First-principles data

BiCaSeS (#160) by DFT (r2SCAN) => a-axis lattice constant 4.431 Å, lattice constant c 18.64 Å, density 5.660 g/cm^3, mean nearest-neighbor separation 2.964 Å
AlGaIn4N3As3 (#8), at 5 GPa by DFT (r2SCAN) => a-axis lattice constant 6.412 Å, b 11.07 Å, lattice constant c 6.274 Å, density 6.133 g/cm^3, mean nearest-neighbor separation 2.136 Å, d_min(N–first shell) 1.929 Å
GaIn7Te3Se5 (#156), at 3 GPa by HSE06+D3 => a-axis lattice constant 4.011 Å, lattice constant c 32.97 Å, density 5.970 g/cm^3, mean nearest-neighbor separation 2.655 Å, d_min(Ga–first shell) 2.530 Å, longest Ga bond length in the first coordination shell 2.592 Å
Al7Ni2Nb2Ta (#8), -3% uniaxial strain along [010] by DFT (r2SCAN) => a-axis lattice constant 13.59 Å, b 5.232 Å, lattice constant c 4.990 Å, density 6.326 g/cm^3, mean nearest-neighbor separation 2.606 Å, d_min(Al–first shell) 2.595 Å